Calculated properties

We ran ωB97M-V/SMD//B3LYP-D4 with no outer waters on aqueous [TeF5(OH)]²⁻ (distorted octahedral, singlet) and found that its HOMO energy is -9.067 eV, its LUMO energy (may be a diffuse state) is 0.814 eV, its continuum solvation energy is -824.5 kJ/mol and its dipole moment (about the center of mass) is 3.88 D.
We ran ωB97M-V/SMD//B3LYP-D4 with no outer waters on [Sb(C2H3O2)(OH)5]⁻(aq) (octahedral, singlet, ligand bound by 1 carboxyl O; ligand, in any protonation state: acetate) and found that its HOMO energy is -10.350 eV, its LUMO energy (may be a diffuse state) is 0.414 eV, its continuum solvation energy is -292.6 kJ/mol and its dipole moment (about the center of mass) is 8.93 D.
We ran ωB97M-V/SMD//B3LYP-D4 with no outer waters on [Zr(C8H4O4)(OH)2(H2O)3](aq) (capped octahedral, singlet, ligand bound by 2 carboxyl O; ligand, in any protonation state: phthalate) and found that its HOMO energy is -9.469 eV, its LUMO energy (may be a diffuse state) is 0.379 eV, its continuum solvation energy is -165.9 kJ/mol and its dipole moment is 9.61 D.
When [ScF3(OH)(H2O)2]⁻(aq) (distorted octahedron, spin multiplicity 1) is calculated with ωB97M-V/SMD//B3LYP-D4 with no outer waters, the HOMO energy is -10.265 eV, the LUMO energy (may be a diffuse state) is 0.659 eV, the continuum solvation energy is -389.2 kJ/mol and the dipole moment (about the center of mass) is 14.69 D.
When Ti(C2H4NO2)(OH)(H2O)3²⁺ (aq) (distorted octahedral, singlet, ligand bound by 1 O on N and 1 carbonyl O, protonated at amide N; ligand, in any protonation state: acetohydroxamate) is calculated with ωB97M-V/SMD//B3LYP-D4 with no outer waters, the HOMO energy is -10.179 eV, the LUMO energy (may be a diffuse state) is -0.788 eV, the continuum solvation energy is -879.1 kJ/mol and the dipole moment (about the center of mass) is 6.65 D.
When [Ce(C2O4)(OH)(H2O)5]⁺(aq) (square antiprismatic, singlet, ligand bound by 2 carboxyl O; ligand, in any protonation state: oxalate) is calculated with ωB97M-V/SMD//B3LYP-D4 with no outer waters, the HOMO energy is -10.041 eV, the LUMO energy (may be a diffuse state) is -1.852 eV, the continuum solvation energy is -675.9 kJ/mol and the dipole moment (about the center of mass) is 37.38 D.